Calculations on a sheet of Nb2Se3 (space group P3m1) (layer number N = 1) with r2SCAN+D3(BJ) yield an average nearest-neighbor distance ⟨d_NN⟩ of 2.594 Å, an out-of-plane distance between the outermost atoms of 6.824 Å and a lattice constant a of 3.428 Å.
Calculations on the (100) surface of FePt2Ga (space group I4/mmm) (3.9 Å film) with DFT-PBEsol yield an average nearest-neighbor distance ⟨d_NN⟩ of 2.575 Å, a geometric slab thickness excluding atomic radii of 2.153 Å and a shortest nearest-neighbor distance of 2.559 Å.
With DFT-r2SCAN, we obtain for the (11-20) face of AuYO2 (space group R-3m) (film thickness 12.4 Å) an average nearest-neighbor distance ⟨d_NN⟩ of 2.063 Å, a geometric slab thickness excluding atomic radii of 10.45 Å and a shortest nearest-neighbor distance of 2.000 Å.
Calculations on the (110) face of Pd2B (space group Pnnm) (film thickness 13.8 Å) with DFT-r2SCAN yield an average nearest-neighbor distance ⟨d_NN⟩ of 2.093 Å, a geometric slab thickness excluding atomic radii of 12.94 Å and a shortest nearest-neighbor distance of 2.045 Å.
Calculations on the (001) face of cristobalite-type germanium(IV) oxide (space group P41212) (film thickness 5.4 Å) with DFT-r2SCAN yield an average nearest-neighbor distance ⟨d_NN⟩ of 1.697 Å, a geometric slab thickness excluding atomic radii of 4.871 Å and a shortest nearest-neighbor distance of 1.629 Å.
Calculations on a (110) film of AgZrMg (≈12-Å-thick layer with the outermost Ag substituted by Cu, indices in the ordered crystal's lattice basis) with DFT-PBEsol yield an average nearest-neighbor distance ⟨d_NN⟩ of 2.749 Å, an out-of-plane distance between the outermost atoms of 9.636 Å and a distance from a substituent to the closest unsubstituted atom of the slab of 2.654 Å.
With DFT-r2SCAN, we obtain for the (010) face of SnSi6C (space group Cm) (film thickness 3.6 Å) an average nearest-neighbor distance ⟨d_NN⟩ of 2.070 Å, a geometric slab thickness excluding atomic radii of 3.877 Å and a shortest nearest-neighbor distance of 1.789 Å.
Calculations on the (010) face of Ga2BP3 (space group Cm) (film thickness 16.3 Å) with DFT-r2SCAN yield an average nearest-neighbor distance ⟨d_NN⟩ of 2.114 Å, a geometric slab thickness excluding atomic radii of 15.21 Å and a shortest nearest-neighbor distance of 1.959 Å.
With DFT-r2SCAN, we obtain for InCdAg3Au4 (space group Cm) (remark: doubtful: two programs disagree under PBEsol) an average nearest-neighbor distance ⟨d_NN⟩ of 2.899 Å, a lattice constant a of 9.114 Å and a conventional unit cell angle β of 105.4 deg.
With DFT-r2SCAN, we obtain for the (10-10) face of PdTiSi (space group P-62m) (film thickness 14.7 Å) an average nearest-neighbor distance ⟨d_NN⟩ of 2.493 Å, a geometric slab thickness excluding atomic radii of 13.60 Å and a shortest nearest-neighbor distance of 2.356 Å.
Calculations on the (10-10) face of Al5PdY3 (space group P-62m) (film thickness 6.0 Å) with DFT-r2SCAN yield an average nearest-neighbor distance ⟨d_NN⟩ of 2.761 Å, a geometric slab thickness excluding atomic radii of 4.880 Å and a shortest nearest-neighbor distance of 2.706 Å.
With DFT-r2SCAN, we obtain for the (10-10) face of GaAg2Ca (space group R-3m) (film thickness 3.9 Å) an average nearest-neighbor distance ⟨d_NN⟩ of 2.729 Å, a geometric slab thickness excluding atomic radii of 3.098 Å and a shortest nearest-neighbor distance of 2.512 Å.
Calculations on a (010) film of InPt5 (film thickness ~8 Å, {110}-oriented with respect to the parent cubic axes, Pd in place of the outermost Pt) with DFT-PBEsol yield an average nearest-neighbor distance ⟨d_NN⟩ of 2.721 Å, an out-of-plane distance between the outermost atoms of 6.874 Å and a distance from a substituent to the closest unsubstituted atom of the slab of 2.690 Å.
With DFT-PBEsol, we obtain for the (100) face of CeYbSe3 (space group Cmcm) (film thickness 4.0 Å) an average nearest-neighbor distance ⟨d_NN⟩ of 2.787 Å, a geometric slab thickness excluding atomic radii of 3.157 Å and a shortest nearest-neighbor distance of 2.748 Å.
With DFT-r2SCAN, we obtain for the (110) face of Sc4Y (space group I4/m) (film thickness 10.4 Å) an average nearest-neighbor distance ⟨d_NN⟩ of 3.170 Å, a geometric slab thickness excluding atomic radii of 9.203 Å and a shortest nearest-neighbor distance of 3.120 Å.
Calculations on the (110) face of MoWNbTa (space group F-43m) (film thickness 6.8 Å) with DFT-r2SCAN yield an average nearest-neighbor distance ⟨d_NN⟩ of 2.757 Å, a geometric slab thickness excluding atomic radii of 4.506 Å and a shortest nearest-neighbor distance of 2.746 Å.
With DFT-r2SCAN, we obtain for the (11-20) face of GaAgAu2Sc4 (space group R-3m) (film thickness 7.1 Å) an average nearest-neighbor distance ⟨d_NN⟩ of 2.815 Å, a geometric slab thickness excluding atomic radii of 5.385 Å and a shortest nearest-neighbor distance of 2.707 Å.
Calculations on a sheet of Bi2AuF12 (space group P-1) (2-layer-thick film) with rVV10 yield an average nearest-neighbor distance ⟨d_NN⟩ of 2.087 Å and an out-of-plane distance between the outermost atoms of 9.020 Å.
Calculations on the (010) surface of HfNb2TiO8 (space group Imm2) (10.1 Å film) with DFT-r2SCAN yield an average nearest-neighbor distance ⟨d_NN⟩ of 1.940 Å, a geometric slab thickness excluding atomic radii of 9.377 Å and a shortest nearest-neighbor distance of 1.803 Å.
With DFT-HSE06, we obtain for the (100) face of BeCN2 (space group I-4m2) (film thickness 11.8 Å) an average nearest-neighbor distance ⟨d_NN⟩ of 1.333 Å, a geometric slab thickness excluding atomic radii of 10.83 Å and a shortest nearest-neighbor distance of 1.171 Å.
With DFT-r2SCAN, we obtain for the (001) face of AlIr4 (space group I4/m) (film thickness 9.6 Å) an average nearest-neighbor distance ⟨d_NN⟩ of 2.645 Å, a geometric slab thickness excluding atomic radii of 7.691 Å and a shortest nearest-neighbor distance of 2.622 Å.
Calculations on the (100) face of Sc2SbS (space group Pnma) (film thickness 9.9 Å) with DFT-r2SCAN yield an average nearest-neighbor distance ⟨d_NN⟩ of 2.589 Å, a geometric slab thickness excluding atomic radii of 8.920 Å and a shortest nearest-neighbor distance of 2.402 Å.
Calculations on the (100) face of FeLiCl4 (space group I-4) (film thickness 8.4 Å) with DFT-r2SCAN yield an average nearest-neighbor distance ⟨d_NN⟩ of 2.221 Å, a geometric slab thickness excluding atomic radii of 8.142 Å and a shortest nearest-neighbor distance of 2.121 Å.
With DFT-r2SCAN, we obtain for the (010) face of NiLu (space group Pnma) (film thickness 8.0 Å) an average nearest-neighbor distance ⟨d_NN⟩ of 2.529 Å, a geometric slab thickness excluding atomic radii of 5.883 Å and a shortest nearest-neighbor distance of 2.349 Å.